Calculated properties

We ran MS0 on a N(S) center (site 2 of 3) in Pd1 S6 Ta2 (C2/m) (1-in-18 replacement) (remark: doubtful: it includes the strain energy of another functional's geometry) and found that its substitution energy is 1.99 eV.